DFT results

| formula | space group | functional | volume [Å³/atom] |
|---|---|---|---|
| rhombohedral CaYSe2 (calcium yttrium selenide) | R-3m | r2SCAN | 24.8 |
| cubic CS2 | Pa-3 | rev-vdW-DF2 | 26.0 |